crystal  space group  method  result
CoFeSi  P-3m1  r2SCAN meta-GGA  Co–Si nearest-neighbor distance 2.38 angstrom; Fe–Co nearest-neighbor distance 2.40 angstrom; Fe–Si nearest-neighbor distance 2.41 angstrom
Li3AgNp2Se6  C2/m  r2SCAN meta-GGA  Li–Se nearest-neighbor distance 2.74 angstrom; Np–Se nearest-neighbor distance 2.82 angstrom; Ag–Se nearest-neighbor distance 2.92 angstrom
Bi5Ge2O12  C2/m  r2SCAN meta-GGA  Ge–O nearest-neighbor distance 1.85 angstrom; Bi–O nearest-neighbor distance 2.23 angstrom
Br3K6O  R-3c  r2SCAN+rVV10  K–O nearest-neighbor distance 2.57 angstrom; K–Br nearest-neighbor distance 3.33 angstrom
Ba3Bi3Sr2  P63/mcm  r2SCAN+rVV10  Ba–Bi nearest-neighbor distance 3.46 angstrom; Sr–Bi nearest-neighbor distance 3.62 angstrom
Al10Ba7  R-3m  r2SCAN meta-GGA  nearest-neighbour spacing d(Al–Al) 2.72 angstrom; Ba–Al nearest-neighbor distance 3.50 angstrom
Ba8PtS3I4  R-3m  r2SCAN+rVV10  Ba–Pt nearest-neighbor distance 3.11 angstrom; Ba–S nearest-neighbor distance 3.15 angstrom; Ba–I nearest-neighbor distance 3.58 angstrom
BiCl6Na2  C2/m  r2SCAN+rVV10  Bi–Cl nearest-neighbor distance 2.61 angstrom; Na–Cl nearest-neighbor distance 2.77 angstrom